Calculated properties

r²SCAN gives Hf$_{5}$Ti$_{4}$ in #193 a net spin moment of 0.0 μB/atom.
r²SCAN gives Ta$_{6}$CoB$_{2}$ in #189 a modulus of rigidity (G) of 126 GPa and an E-modulus of 323 GPa.